Computed values

Within r2SCAN+rVV10//rev-vdW-DF2, AlH3(N(CH3)3) adsorbed on Al/Co-terminated CoAl(110) precovered with 14.3 Al per nm² (0.91 nm² cell) (remark: the same calculation in rev-vdW-DF2 missed its lab check on clean surfaces; the slab's lower magnetic state isn't used) is found to have an adsorption energy E_ads (negative = bound) of -1.87 eV. OH adsorbed on the α-quartz SiO2(0001) surface bearing 9.7 F atoms per nm² (molecular adsorption, coverage 0.70 nm⁻²) was studied in r2SCAN+rVV10 (remark: not checked against measurements), where its adsorption energy (negative if bound) equals -0.29 eV. Within RPBE-D3//r2SCAN+rVV10, SiH2(NHtBu)2 adsorbed on bare Si0.5Ge0.5(100), with buckled dimers (p(2×2)) (molecular adsorption, coverage 0.41 nm⁻²) (remark: the same calculation in r2SCAN+rVV10 missed its lab check; one random arrangement of the alloy; at best metastable, as a reacted form is lower in r2SCAN+rVV10) is found to have an adsorption energy (negative if bound) of -1.13 eV. HI adsorbed on Ru(0001) already carrying 6.9 Cl adatoms per square nanometre (1.02 nm² of surface per periodic cell) was studied in r2SCAN+rVV10//rev-vdW-DF2 (remark: the same calculation in rev-vdW-DF2 missed its lab check on clean surfaces), where its adsorption energy E_ads (negative = bound) equals -0.41 eV. MoCl5 on the fully Si–Cl terminated Si(111) surface (molecular adsorption, coverage 0.87 nm⁻²) was studied in r2SCAN+rVV10 (remark: not checked against measurements; the gap nearly closes, so it's sensitive to the cell and method), where its adsorption energy (negative if bound) equals -0.37 eV. Within r2SCAN+rVV10, W(CO)6 on O-precovered W(110) (half monolayer, threefold hollows, 2×1 periodicity) (molecular adsorption, coverage 0.88 nm⁻²) (remark: not checked against measurements; at best metastable, as a reacted form is lower in r2SCAN+rVV10) is found to have an adsorption energy (negative if bound) of -1.08 eV. Within RPBE//rev-vdW-DF2, atomic Cl adsorbed on Si-terminated CoSi2(111) precovered with 3.4 acac per nm² (1.49 nm² cell, acac: acetylacetonate) (remark: the same calculation in rev-vdW-DF2 missed its lab check on clean surfaces; the surface itself rearranges; the layer has a lower arrangement that the search missed) is found to have an adsorption energy E_ads (negative = bound) of -3.35 eV. Si3H8 adsorbed on Ni/Si-terminated NiSi(111) precovered with 1.9 Me-amd per nm² (1.54 nm² cell, Me-amd: N,N'-dimethylacetamidinate) was studied in r2SCAN+rVV10//rev-vdW-DF2 (remark: the same calculation in rev-vdW-DF2 missed its lab check on clean surfaces; the layer rearranges into a higher form than its reference, and a lower one may exist; an adsorbed state may be short-lived; it may split as it lands; the search may have missed a lower arrangement of the layer), where its adsorption energy E_ads (negative = bound) equals -0.34 eV. CH3CHO on Ir(100) was studied in RPBE//rev-vdW-DF2 (remark: the same calculation in rev-vdW-DF2 missed its lab check; some starts fell apart, so it may be short-lived), where its adsorption energy E_ads (negative = bound) equals -0.26 eV and its energy of formation from CH4(g), H2O(g) and H2(g) equals 2.45 eV. Al(CH3)3 on Al/Ni-terminated NiAl(110) with 2.1 preadsorbed PF3 per nm² (0.94 nm² of surface per periodic cell) was studied in rev-vdW-DF2 (remark: this method missed its lab check on clean surfaces), where its adsorption energy E_ads (negative = bound) equals -0.87 eV and its change in E_ads with respect to the pristine surface (positive = less strongly bound) equals 0.04 eV. Within rev-vdW-DF2//r2SCAN+rVV10, MoCl5 on the unpassivated (111) face of bixbyite-phase In2O3 (molecular adsorption, coverage 0.56 nm⁻²) (remark: not checked against measurements; partly dissociated, with a bond stretched by over 18%; at best metastable, as a reacted form is lower in r2SCAN+rVV10; a bond of the surface opens) is found to have an adsorption energy (negative if bound) of -2.51 eV. Within rev-vdW-DF2//r2SCAN+rVV10, N2H4 adsorbed on bare β-Si3N4(0001) (coverage 0.67 per nm², intact) (remark: not checked against measurements; the surface is metastable, as it has a lower form) is found to have an adsorption energy (negative if bound) of -2.84 eV. the I adatom on Si-terminated tetragonal MoSi2(112) at an initial Br coverage of 6.5 nm⁻² (1.24 nm² of surface per periodic cell) was studied in r2SCAN+rVV10//rev-vdW-DF2 (remark: the same calculation in rev-vdW-DF2 missed its lab check on clean surfaces; the surface itself rearranges; the layer has a lower arrangement that the search missed), where its adsorption energy E_ads (negative = bound) equals -2.31 eV and its change in E_ads with respect to the pristine surface (positive = less strongly bound) equals 0.48 eV. GaMe3 adsorbed on bare amorphous Al2O3 (molecular adsorption, coverage 0.90 nm⁻²) was studied in RPBE-D3//r2SCAN+rVV10 (remark: not checked against measurements; partly dissociated, with a bond stretched by over 18%; one small patch, and a learned potential made the glass; at best metastable, as a reacted form is lower in r2SCAN+rVV10), where its adsorption energy (negative if bound) equals -1.59 eV. Ta(NtBu)(NEt2)3 adsorbed on fluorinated bixbyite Y2O3(111), with 3.1 bridging F per nm² (molecular adsorption, coverage 0.52 nm⁻²) was studied in HSE06-D3//r2SCAN+rVV10 (remark: not checked against measurements; a bond of the surface opens), where its adsorption energy (negative if bound) equals -2.13 eV. Within HSE06-D3//r2SCAN+rVV10, ZnEt2 adsorbed on bare amorphous HfO2 (molecular adsorption, coverage 0.84 nm⁻²) (remark: not checked against measurements; one small patch, and a learned potential made the glass; at best metastable, as a reacted form is lower in r2SCAN+rVV10) is found to have an adsorption energy (negative if bound) of -1.90 eV. O2 adsorption on SH- and H-covered Ge(100)-2×1, one SH and one H per dimer, all SH on the same side of the row (molecular adsorption, coverage 0.78 nm⁻²) was studied in r2SCAN+rVV10 (remark: not checked against measurements; at best metastable, as a reacted form is lower in r2SCAN+rVV10), where its adsorption energy (negative if bound) equals -0.11 eV. Within r2SCAN+rVV10//rev-vdW-DF2, NiCl2 on Si-terminated NiSi2(111) with 3.5 preadsorbed N(CH3)2 per nm² (1.15 nm² of surface per periodic cell) (remark: the same calculation in rev-vdW-DF2 missed its lab check on clean surfaces; it may split as it lands) is found to have an adsorption energy E_ads (negative = bound) of -2.36 eV and a change in E_ads with respect to the pristine surface (positive = less strongly bound) of 0.40 eV. OH on the unpassivated, W-terminated (0001) surface of WC (molecular adsorption, coverage 1.14 nm⁻²) was studied in RPBE (remark: the same calculation in r2SCAN+rVV10 missed its lab check; at best metastable, as a reacted form is lower in r2SCAN+rVV10), where its adsorption energy (negative if bound) equals -4.09 eV. CH4 adsorbed on Al/Cu-terminated η2-CuAl(001) (axes b < c < a) was studied in r2SCAN+rVV10//rev-vdW-DF2 (remark: the same calculation in rev-vdW-DF2 missed its lab check), where its adsorption energy E_ads (negative = bound) equals -0.14 eV. Within rev-vdW-DF2, atomic I adsorbed on Al-terminated θ-CuAl2(001) precovered with 3.4 CH3CH(CH2)CH3 per nm² (1.46 nm² of surface per periodic cell) (remark: this method missed its lab check on clean surfaces; the surface itself rearranges) is found to have an adsorption energy E_ads (negative = bound) of -2.87 eV and a change in E_ads with respect to the pristine surface (positive = less strongly bound) of -0.03 eV. Within ωB97M-V//r2SCAN+rVV10, acetic acid adsorbed on bare tetragonal SrTiO3(001), SrO-ended (coverage 0.83 per nm², intact) (remark: the real surface's reconstruction is left out; at best metastable, as a reacted form is lower in r2SCAN+rVV10) is found to have an adsorption energy (negative if bound) of -1.93 eV. SiH3N(CH3)2 at Ni-terminated Ni2Si(100) (δ phase, b < a < c axis convention) precovered by 5.7 CO per nm² (1.05 nm² of surface per periodic cell) was studied in rev-vdW-DF2 (remark: this method missed its lab check on clean surfaces; the layer rearranges into a higher form than its reference, and a lower one may exist; an adsorbed state may be short-lived; it may split as it lands), where its adsorption energy E_ads (negative = bound) equals -1.59 eV and its change in E_ads with respect to the pristine surface (positive = less strongly bound) equals 0.67 eV. Within r2SCAN+rVV10//rev-vdW-DF2, Al(N(CH3)2)3 adsorbed on Al/Sc-terminated Al3Sc(111) precovered with 2.0 acac per nm² (2.03 nm² cell, acac: acetylacetonate) (remark: the same calculation in rev-vdW-DF2 missed its lab check on clean surfaces; the layer rearranges into a higher form than its reference, and a lower one may exist) is found to have an adsorption energy E_ads (negative = bound) of -1.61 eV and a change in E_ads with respect to the pristine surface (positive = less strongly bound) of 0.52 eV.